{"formula": "cupric sulfate (CuSO4)", "sg": "P21/m, No. 11", "case": "2D slab, thickness of 2 layers", "xc": "r²SCAN+D4", "remark": "not the ground state", "computed energy band gap [eV]": 1.13}